Calculated properties

| crystal | space group | system | functional | result |
|---|---|---|---|---|
| AgCo3CuAl3 | P4mm | - | EV93 | calculated band gap 0.00 eV |
| Mg3Zn3S4Se2 | P3m1 | Ga at the Zn position (GaZn) (site 2 of 3), 1 in 12 | DFT (r2SCAN) | lattice constant a 3.994 Å; lattice constant c 19.48 Å; mean distance from the doped site to its 4 nearest neighbours 2.481 Å; change in volume per atom 0.889 % |